Computed values

At the the RPA on the spins' coupling (on r2SCAN+U's orbitals) level, Sr2MgMn2P2O2 [I4/mmm] shows an energy of antiparallel relative to parallel spins in the random phase approximation of -481 meV per magnetic atom. At the DFT-PBEsol level, TlCo$_{2}$Lu [Pmma, #51] shows an atomic volume of 17.0 Å3/atom. At the DFT-r2SCAN level, Fe$_{4}$VSi$_{2}$ [P4$_{2}$/mnm, #136] shows a calculated density of 6.38 g cm⁻³, an energy above the convex hull of competing phases of 190 meV atom⁻¹, a cohesion energy of 4.79 eV per atom and a total density of states (TDOS) at E$_{F}$ of 0.61 per eV per atom. According to DFT-HSE06, BiCs$_{5}$H$_{2}$ [Cmmm, #65] has a computed direct band gap of 0.99 eV. According to DFT-r2SCAN, ZnCr$_{3}$B [I4/mmm, #139] has a calculated density of 6.55 g cm⁻³, an energy above the convex hull of competing phases of 381 meV atom⁻¹, a cohesion energy of 3.45 eV per atom and a total density of states (TDOS) at E$_{F}$ of 0.56 per eV per atom. At the DFT-r2SCAN level, Al$_{3}$Ir$_{4}$Fe [P4/mmm, #123] shows an incompressibility of 252 GPa. According to DFT-r2SCAN, Ru$_{6}$Si [Amm2, #38] has an atomic volume of 13.3 Å3/atom. At the r2SCAN+U+rVV10 level, NiCoSnO5 [P-1] shows a calculated density of 5.23 g cm⁻³ and an energy above the convex hull of competing phases of 292 meV atom⁻¹. At the r2SCAN+U level, Ga$_{2}$CoO$_{5}$ [R$\bar{3}$m, #166] shows a magnetization M of 0.00 Bohr magnetons per atom. At the DFT-r2SCAN level, a (110) slab of SnInNaO$_{4}$ [P4$_{1}$22, #91] shows a specific surface energy of 1.03 J/m^2. According to DFT-r2SCAN, FeCo2Si5 [R-3m] (no spin) has a calculated density of 5.43 g cm⁻³, a cohesion energy of 4.99 eV per atom and a total density of states (TDOS) at E$_{F}$ of 0.371 per eV per atom. According to r2SCAN+U, a (01$\bar{1}$2) slab of molybdenum sesquioxide (Mo$_{2}$O$_{3}$) [R$\bar{3}$c, #167] has a specific surface energy of 1.54 J/m^2. According to DFT-r2SCAN, Ba(BF4)F [P21] has a calculated density of 4.27 g cm⁻³, an energy above the convex hull of competing phases of -5 meV atom⁻¹ and a cohesion energy of 5.46 eV per atom. According to r2SCAN+U fit to orders, Monte Carlo, iron tetrafluoride (FeF$_{4}$) [Fdd2, #43] (transition: Néel) has a Néel temperature from energy mapping of 23 K. At the DFT-r2SCAN level, Ni3AlSn [Pnma] shows an atomic volume of 13.7 Å3/atom. According to PBEsol+DMFT at 600 K, paramagnetic, VSnO$_{4}$ [Cmmm, #65] has a largest unscreened (instantaneous) local moment along one axis within DMFT of 1.53 Bohr magnetons, a DMFT long-time local moment along one axis in the paramagnetic state, maximum over sites of 1.01 Bohr magnetons and a paramagnetic DFT+DMFT gap of 0.7 eV.